Task: estimate the LDA result for Be2Hf [P6/mmm].
Answer: mean density of states in a window of roughly ±0.2 eV centred on EF 0.555 states/eV per atom and average Fermi velocity 4.766 10⁵ m/s

Task: estimate the HSE06 result for RuNi2Al3 [P4/mmm].
Answer: mean density of states in a window of roughly ±0.2 eV centred on EF 0.238 states/eV per atom

Task: estimate the BLYP result for Ti4NbRu5 [P4/mmm].
Answer: mean density of states in a window of roughly ±0.2 eV centred on EF 0.432 states/eV per atom

Q: What does r2SCAN-L give for PdIr₂Y₄ [R-3m, no. 166]?
A: The mean density of states in a window of roughly ±0.2 eV centred on EF is 0.509 states/eV per atom.